Simulation summary

Crystal, Symmetry, System, Theory, Result
TaRu3C(111), Pm-3m, -, r2SCAN meta-GGA, work function Φ 5.10 eV
CsRhTe2, R-3m, -, r2SCAN+rVV10, magnetization M 0.00 μ_B/atom
TmAgGeTe3, P3m1, carriers: holes, "full matrix elements in PBEsol, on HSE06's bands", hole mobility μh (full matrix elements) 77 cm²/Vs
Rh2MnGa, Fm-3m, -, r2SCAN meta-GGA, mass density 10.03 g/cm^3; energy relative to the most stable decomposition products -35 meV/atom; DOS at the Fermi level 0.32 per eV per atom